single Pd adatom on 1 ML pseudomorphic Pd/Ru(0001)
functional: transition-state theory on PBEsol with r2SCAN+rVV10's prefactor
remark: not checked against measurements; the added element's arrangement is assumed; only a scale, as the barrier is under 3 kT
surface-diffusion hop rate per path, lowest-barrier direction, 100 °C: 8.9e+10 s⁻¹
surface-diffusion hop rate per path, lowest-barrier direction, 250 °C: 2e+11 s⁻¹
surface-diffusion hop rate per path, lowest-barrier direction, 400 °C: 3.2e+11 s⁻¹

2H-MoS2 (P63/mmc) with Nb on 4.17% of the Mo sites (7.7×10²⁰ cm⁻³), bulk layered crystal, periodic array of neutral dopants, at the undoped r2SCAN+rVV10 lattice, no spin-orbit coupling
functional: LAK on r2SCAN+rVV10 geometries
remark: not checked against measurements
number of valence-band holes per acceptor: 1

single Bi atom on S-deficient freestanding monolayer 1H-MoS$_{2}$, one S atom removed from the top surface, where it lands from above, in a periodic sheet of 80 atoms
functional: r2SCAN+rVV10
HOMO energy referenced to vacuum at the atom-bearing face: -5.74 eV
LUMO energy relative to the vacuum level on the atom's side: -5.43 eV

Si(001)-supported HfO$_{2}$/SiO$_{2}$ containing La dopants, O atom (bonded to 2 Si at 1.62 to 1.64 Å with an angle of 141°; 3.0 Å into the amorphous SiO2 from the Si/SiO2 interface at the channel's lower face) in a stack
functional: HSE06
remark: one small model of the interface
q_O (IAO, ground state): -0.92 e

gaseous CoF2(NH2), name: amidodifluorocobalt
functional: ωB97M-V//ωB97X-D3(BJ)
Co 3d component of the MO emptied upon vertical ionization: 87 %
Co 4s component of the MO emptied upon vertical ionization: 8 %
F 2p component of the MO emptied upon vertical ionization: 4 %
root-mean-square radius of the orbital emptied on vertical ionisation: 0.8 Å

amorphous In-Zn mixed oxide with a molar In-to-Zn ratio of 2:1, In atom (neighbours O at 2.06, 2.10, 2.11, 2.12 and 2.17 Å; nearest metal Zn at 3.05 Å; 4.15 Å from the defect) at an O vacancy holding two H (charge +1; as two H on metals; the missing O was bonded to 3 In and 1 Zn; nearest metals In at 2.2 Å, In at 2.2 Å, In at 2.5 Å, Zn at 2.6 Å and In at 3.3 Å)
functional: HSE06 on r2SCAN geometries
remark: a learned potential made the glass; the structure isn't a minimum in HSE06; this form is never the stable one in HSE06
s-channel spin population in the atom's projector augmented-wave sphere: -0.002 electrons
p-orbital spin population in the atom's PAW sphere: -0.001 electrons
d-projected spin population within the atomic PAW sphere: 0.002 electrons

amorphous In-Ga mixed oxide with a molar In-to-Ga ratio of 2:1, In atom (bonded to 6 O; 3.73 Å from the defect) at interstitial H (charge -1; as a hydroxyl; nearest metals In at 2.4 Å, In at 2.6 Å, In at 2.7 Å, In at 2.8 Å and Ga at 3.1 Å)
functional: HSE06 on r2SCAN geometries
remark: such values missed their lab check, which had only other elements; a learned potential made the glass; metals trap two of the electrons, and in HSE06 such forms are almost never as stable as charge +1
¹¹⁵In NMR quadrupolar coupling parameter C_Q: -110 MHz

pristine Ir(111), reacted W(CO)6 (split into C4O4W (on Ir) and 2 × CO (on Ir)), coverage 0.98 per nm²
functional: r2SCAN on r2SCAN+rVV10 geometries
remark: other products may be lower
Φ (with adsorbate): 5.81 eV

one Au atom on free-standing pristine monolayer 1H-WS2
functional: rev-vdW-DF2 on r2SCAN+rVV10 geometries
remark: the same calculation in r2SCAN+rVV10 missed its lab check
adsorption energy at the most stable site, relative to the isolated atom (positive = bound): 0.82 eV
E$_{TS}$ (through-sheet penetration, free atom = 0): 6.40 eV

alpha-quartz silica (space group P3$_{2}$21), O-site C neighboring O-site N, charge +1
functional: r2SCAN
remark: such values missed their lab check; the frozen core may make Si's shifts 10 to 20% too large
initial-state Si 2p core-level binding energy shift relative to the pristine crystal for an atom 1.9 Å from the defect center: 1.10 eV
initial-state Si 2p core-level binding energy shift relative to the pristine crystal for an atom 2.0 Å from the defect center: 1.06 eV
initial-state Si 2p core-level binding energy shift relative to the pristine crystal for an atom 2.6 Å from the defect center: 1.31 eV
initial-state Si 2p core-level binding energy shift relative to the pristine crystal for an atom 3.0 Å from the defect center: 1.62 eV

Nb$_{5}$GaSn$_{2}$ (space group I4/mcm), r2SCAN structure
functional: HSE06 + Boltzmann transport with a constant mean free path
remark: not checked against measurements
Δρ$_{⊥}$/ρ$_{0}$ (orbital, averaged over three axes, Bλ = 100 T·nm): 4.9 %
Δρ$_{⊥}$/ρ$_{0}$ (orbital, averaged over three axes, Bλ = 1000 T·nm): 74 %
orbital Δρ$_{∥}$/ρ$_{0}$ averaged over three axes at Bℓ = 100 T·nm: 2.3 %
orbital Δρ$_{∥}$/ρ$_{0}$ averaged over three axes at Bℓ = 1000 T·nm: 21 %

a free-standing (100) film of 6 cation layers cut from polar orthorhombic (Pca21) ZrO2, polar axis c, with 2 H2O taken up on each face per 26 Å² cell
functional: HSE06 on r2SCAN+rVV10 geometries
remark: not checked against measurements; sensitive to the arrangement of H
size of the vacuum-level shift from one face to the other: 0.00 eV
ΔIP vs. bare film (bulk VBM reference, mean of both surfaces): -1.52 eV

an extra Na atom in amorphous Si2N2O, charge +1, Fermi level at mid-gap, mean over cells' lowest sites
functional: PBEsol on r2SCAN geometries
remark: not checked against measurements; a learned potential made the glass; the guest binds to a flaw of the glass in some cells
dissolution energy relative to bulk Na: -1.36 eV
E$_{sol}$ (ref. free Na atom): -2.52 eV

gas-phase reaction Te(OMe)2 + NH3 → Te(NH2)(OMe) + MeOH
functional: CCSD(T)//PBE0-D3(BJ)
remark: not checked against measurements
reaction enthalpy change, ΔH$_{rxn}$ (298 K): 6.7 kJ/mol

beta-silicon nitride, N-site vacancy neighboring interstitial H, charge -3, spin 1/2, on the N site with 3 Si at a mean 1.74 Å, about Cs symmetry, nucleus: Si with 4 N at 1.69 to 1.77 Å, 3.41 Å from the atom with the most spin
functional: HSE06
net spin within the atom's Voronoi cell: 0.014 electrons
net s-electron spin within the atom's projector augmented-wave sphere: 0.005 electrons
p-orbital spin population in the atom's PAW sphere: 0.005 electrons
d-orbital spin population in the atom's PAW sphere: 0.002 electrons

first transition state in the aqueous cleavage of the Si-Si bond of Si(SiH3)2(OH)-SiH3 (a cluster model of silicon) by HF2⁻, 6 further explicit waters, etchant at 1 mol/L, associative path; at this point: Si-F forms
functional: ωB97M-V/SMD//B3LYP-D4
Si(central)–Si(leaving) Wiberg index: 0.89
IAO charge on the central Si atom: 0.61 e
charge of the departing Si atom in the intrinsic atomic orbital basis: 0.25 e
WBI of the forming Si–F bond: 0.16

Si(OEt)4 adsorbed on bare NiSi(010), in the setting Pnma, whose b is the shortest axis, coverage 0.44 per nm², intact
functional: r2SCAN+rVV10
remark: the thin slab distorts; the surface is metastable, as it has a lower form
shortest O-Ni bond length between adsorbate and surface: 2.21 Å
shortest O-Si bond length between adsorbate and surface: 1.95 Å
largest C-O bond length change, adsorbed minus free molecule: 0.069 Å
largest Si-O bond length change, adsorbed minus free molecule: 0.057 Å
largest C-C bond length change, adsorbed minus free molecule: -0.011 Å

gas-phase dissociative electron attachment e⁻ + SnMe3(CH2Ph) → SnMe2(CH2Ph)⁻ + CH3
functional: B2GP-PLYP-D3(BJ)//ωB97X-D3(BJ)
remark: not checked against measurements
thermochemical threshold at 0 K: 1.02 eV

layered hexagonal (held flat) GaN with Zn on 25% of the cation sites and Si on 25% of the cation sites, stress-free, one quasi-random Ga24Zn12Si12N48 cell
functional: HSE06 on r2SCAN+rVV10 geometries
remark: not checked against measurements
energy relative to the wurtzite-type (B4) structure: 496.0 meV per formula unit

Ba-doped tetragonal (P42/nmc) ZrO$_{2}$ with Ba on 3.12% of cation sites and compensating vacancies on 1.56% of O sites, clamped to the polar phase's (001) plane at -1% biaxial strain, in its own lowest orientation, one quasi-random Zr31BaO63 cell
functional: r2SCAN
remark: not checked against measurements
mean optical dielectric constant: 5.03

amorphous HfO$_{2}$ sandwiched between TiN(001) electrodes with 5.2 additional O atoms/nm², O atom (bonded to 1 Ti at 1.80 Å and 2 Hf at 2.08 to 2.21 Å; bonded to the added Ti; 3.9 Å into the amorphous HfO2 from the electrode's outer plane) at Ti on Hf's site (2.6 Å into the amorphous HfO2 from the electrode's outer plane) in a stack
functional: r2SCAN ΔSCF
remark: atoms' shifts narrowly missed their lab check; one small model of the interface; the stack has a lower, rebuilt form; the shift's zero is unsure by a few tenths of an eV
O 1s XPS peak shift toward higher binding energy relative to the mean line of defect-free a-HfO$_{2}$ at 3–5.5 Å from the metal: -0.37 eV

melt-quenched amorphous InGaZnO$_{4}$ (quench rate 270 K/ps), O atom (bonded to 2 In and 1 Ga; 2.07 Å from the defect) at interstitial H (charge +1; as a hydroxyl; nearest metals In at 2.7 Å, Zn at 2.8 Å, In at 2.8 Å, In at 3.1 Å and In at 3.1 Å)
functional: r2SCAN
remark: not checked against measurements; a learned potential made the glass; includes a lasting rearrangement of the glass; without the cell's charged background, about 0.2 eV higher per unit of positive charge; with the core hole its sign may differ
initial-state chemical shift of the O 1s binding energy from its mean in the defect-free film: 0.50 eV
change in the atom's initial-state O 1s binding energy on introducing the defect: 0.27 eV

AlB2-type hafnium diboride
functional: RPBE//rev-vdW-DF2
remark: not checked against measurements
harmonic ΔG of formation at 200 °C: -0.969 eV atom⁻¹
harmonic ΔG of formation at 300 °C: -0.965 eV atom⁻¹
harmonic ΔG of formation at 400 °C: -0.961 eV atom⁻¹

Si dangling bond (backed by three Si) near the interface of SiO2 on Si(001) under 1.5% biaxial compression, 0.9 Å into the Si from interface 2
functional: HSE06
remark: one site in one model; one charge is only metastable; this method failed its lab check
vertical (Franck–Condon) transition level from charge state +1 to 0, above E$_{V}$ of Si: 0.02 eV
reorganisation energy released in charge state 0 after vertical charge transition from +1: 0.25 eV
configuration coordinate displacement ΔQ for the +1/0 transition: 2.3 amu^½ Å

diffusion of subsurface H toward the Rh(111) surface, 1.8 H atoms/nm², from its most stable site 2.15 to 4.3 Å deep to that up to 2.15 Å deep
functional: RPBE on rescaled rev-vdW-DF2 geometries
overall activation barrier E$_{a}$ (not ZPE-corrected): 0.43 eV

the aqueous cleavage of the Si-H bond of SiH2(GeH3)-H (a cluster model of SiGe) by HF, 3 further explicit waters, etchant at 1 mol/L, associative path
functional: ωB97M-V/SMD//B3LYP-D4
remark: this method missed its lab check; the change with temperature is unreliable
maximum Gibbs energy rise from the reactants or any minimum to a later transition state at 80 °C: 91.6 kJ/mol
log₁₀(k$_{TST}$/s⁻¹) per bond (80 °C, [etchant] = 1 M): -0.7

the aqueous equilibrium [In(CH3N5)(OH)(H2O)4]²⁺ ⇌ [In(CH3N5)(OH)2(H2O)3]⁺ + H⁺, ligand, in any protonation state: 5-aminotetrazolate
functional: ωB97M-V/SMD//B3LYP-D4 with 12 explicit outer waters plus a DLPNO-CCSD(T) correction found without them
remark: the same calculation in ωB97M-V/SMD missed its lab check; the method's mean absolute error on like measurements is 1.9 log units
acid dissociation exponent at 25 °C: 6.6

interstitial H at the Σ3 (111)[1-10] symmetric tilt grain boundary in bcc Mo, one H atom per 0.17 nm² of boundary, pulled along its normal at 0 K with the lateral lattice held, 30-site bicrystal 4.5 Å across at its narrowest with boundaries 14 Å apart, strain counted from the clean bicrystal's length, tension positive
functional: r2SCAN
normal traction at 0% strain: -2.7 GPa
normal traction at 3% strain: 7.7 GPa
normal traction at 6% strain: 16.1 GPa
normal traction at 9% strain: 22.4 GPa
normal traction at 12% strain: 27.3 GPa
normal traction at 15% strain: 31.3 GPa

otherwise H-covered Si(001)-2×1, band of the Si-H stretch of SiH2 bonded to Cl and Ge (2 modes per cell) at the reacting site after the step SiH2Cl2(g) → SiH2Cl* + Cl* (at neighbouring atoms of two dimers in one row (bare Ge and bare Ge)), 2.4 nm² cell
functional: r2SCAN+rVV10
remark: the product may have lower forms
intensity-weighted band center in the harmonic approximation: 2197 cm⁻¹
anharmonic wavenumber ν̃_anh (Morse approximation): 2118 cm⁻¹
harmonic wavenumber ν̃ of the deuterated analogue (D instead of H): 1578 cm⁻¹

2H-tungsten diselenide, W-site Sn
functional: HSE06
lowest thermodynamically stable charge state: -2 e

single Al adatom on suspended single-layer 1H-MoS$_{2}$ in which one vertical S pair is replaced by O, at the transition state for passing through
functional: r2SCAN+rVV10
nearest-neighbor Al–Mo distance: 2.45 Å
sheet deformation energy: 7.53 eV

3C-SiC (space group F-43m), interstitial Ga, in the lowest form on its migration path
functional: HSE06
remark: a rival form or path lies close; not checked against measurements
Ω$_{rel}$ for q = +3 with E$_{F}$ at the valence-band maximum: 12.3 Å^3
charge-state +3 relaxation volume, Fermi level pinned to the conduction band edge: 11.1 Å^3